First-principles data

MgCdSSe (Pmm2), +1% [010] uniaxial strain, lateral dimensions fixed by LAK → calculated smallest direct gap 2.507 eV
La2YLuO6 (P3m1), (0001) biaxial strain, ε = -3% by DFT-PBEsol → calculated smallest direct gap 3.516 eV
AlYO3 (P3m1), at 2 GPa by GW (G0W0 from PBE) → calculated smallest direct gap 4.739 eV
SnHfO3, sheet by WC → calculated smallest direct gap 3.845 eV